DFT results

Compound, Symmetry, Case, Functional, Remark, Result
corundum (Al2O3), -, "H_i–O_i pair, charge 0, spin 1/2, about C1 symmetry, nucleus: Al with 6 O at 1.80 to 2.24 Å, 1.8 Å from the atom with the most spin", PBEsol on HSE06 geometries, this charge is never the stable one, quadrupole coupling eQVzz/h of ²⁷Al 7.79 MHz; net spin on the atom (in its Voronoi cell) -0.003 electrons
orthorhombic LaRhIn2, "Cmcm, no. 63", "at the r2SCAN equilibrium geometry, lattice constants ordered a < c < b", PBEsol + Boltzmann transport with a constant mean free path, not checked against measurements, "transverse orbital magnetoresistance Δρ/ρ (averaged over three axes, with field times mean free path at 100 T nm) 1.9 %; transverse orbital magnetoresistance Δρ/ρ (averaged over three axes, with field times mean free path at 1000 T nm) 44 %; longitudinal orbital magnetoresistance Δρ/ρ (averaged over three axes, with field times mean free path at 100 T nm) 0.80 %; longitudinal orbital magnetoresistance Δρ/ρ (averaged over three axes, with field times mean free path at 1000 T nm) 19 %"
gas-phase reaction WO2(OiPr)2 → WO2(OH)(OiPr) + propene, -, -, transition-state theory on ωB97M-V//PBE0-D3(BJ), not checked against measurements, log10 of the high-pressure rate constant in s⁻¹ (200 °C) -9.4; log10 of the high-pressure rate constant in s⁻¹ (300 °C) -5.3; log10 of the high-pressure rate constant in s⁻¹ (400 °C) -2.4
wurtzite Al0.83Sc0.17N with 33.3% Ga on the cation sublattice, -, "zero stress, one Al24Ga16Sc8N48 special quasirandom structure (SQS), single-domain", HSE06, the same calculation in r2SCAN+rVV10 missed its lab check, "piezoelectric constant d33 7.6 pm/V; piezoelectric constant d31 -3.1 pm/V; piezoelectric constant d15 -3.0 pm/V; piezoelectric constant d33,f of a clamped film (along c) 5.14 pm/V"
a-In–Ga–Zn–O with cation ratio In:Ga:Zn = 4:1:1, -, "O atom (bonded to 4 In; 3.74 Å from the defect) at interstitial H (charge -1; as H on metal; nearest metals In at 1.9 Å, In at 2.0 Å, Ga at 2.8 Å, In at 3.0 Å and In at 3.1 Å)", r²SCAN, such values missed their lab check; a learned potential made the glass; usually not the lowest form at this charge, quadrupole coupling C_Q of ¹⁷O -2.86 MHz; field-gradient asymmetry η 0.56
SiBr adsorbed on the Si-terminated HfSi(210) surface (b < c < a), -, -, r2SCAN+rVV10//rev-vdW-DF2, "the same calculation in rev-vdW-DF2 missed its lab check; some starts fell apart, so it may be short-lived", "formation energy (against SiH4(g), HBr(g) and H2(g)) -1.36 eV"
amorphous-phase InGaZnO4, -, "O atom (neighbours Ga at 1.80 Å (which has 4 O), Zn at 1.86 Å (4 O), In at 2.18 Å (6 O); 2.37 Å from the defect) at interstitial H (charge 0; as H on metal; nearest metals Zn at 1.9 Å, In at 2.7 Å, Ga at 2.9 Å, Ga at 3.2 Å and In at 3.2 Å)", HSE06 on r2SCAN geometries, a learned potential made the glass; the structure isn't a minimum in HSE06; this form is never the stable one in HSE06, isotropic ¹⁷O hyperfine coupling -36.8 MHz; principal ¹⁷O hyperfine value (smallest in size) -13.6 MHz; principal ¹⁷O hyperfine value (middle in size) -13.9 MHz; principal ¹⁷O hyperfine value (largest in size) -82.8 MHz
"AlN, layered hexagonal, buckling suppressed by constraint, Cr dopant on 25% of cation sites", -, "fully relaxed, single Al36Cr12N48 SQS", PBEsol, "not checked against measurements; a structure has almost no gap, so the k-mesh may be too coarse; an electronic state is unsure", energy relative to the wurtzite phase 46.7 meV per formula unit
"H_i defect in amorphous In-Zn oxide, cation ratio In:Zn = 1:5", -, "150-atom cell, configuration 5", HSE06 (relaxed in HSE06), a learned potential made the glass; not checked against measurements; the RPA puts such levels lower in energy, "transition level below conduction band (+1/-1, between each charge's most stable site, counting only the hydride at -1) -0.87 eV; transition level below conduction band (+1/-1, between each charge's most stable site) -0.71 eV"
4H-SiC, P63mc, "P on Si's site next to a vacancy of Si, 4H polytype, charge -2, spin 1/2, on the hexagonal site of Si and the quasi-cubic site of Si, about C1 symmetry, nucleus: C with 4 Si at 1.87 to 1.91 Å, 2.93 Å from the atom with the most spin", PBEsol on HSE06 geometries, -, isotropic ¹³C hyperfine coupling a 13.4 MHz; axial ¹³C hyperfine coupling b (A∥ = a + 2b) 2.97 MHz; net spin on the atom (in its Voronoi cell) 0.028 electrons
tetragonal WSi2, "I4/mmm, no. 139", "In diffusion via vacancies, Si-site substitutional–vacancy pair, vacancy also on the Si site", RPBE on r2SCAN geometries, the same calculation in r2SCAN missed its lab check; may not be converged with the cell's size, activation energy of diffusion at a fixed vacancy concentration 0.61 eV
a-In–Ga–Zn–O with cation ratio In:Ga:Zn = 3:1:1, -, "O atom (bonded to 3 In and 1 Zn; 3.65 Å from the defect) at an O vacancy holding one H (charge +1; as H on metal; the missing O was bonded to 3 In and 1 Ga; nearest metals Ga at 2.0 Å, In at 2.3 Å, In at 2.4 Å, In at 2.5 Å and In at 2.9 Å)", LAK on r2SCAN geometries, such values missed their lab check; a learned potential made the glass, quadrupole coupling C_Q of ¹⁷O 2.17 MHz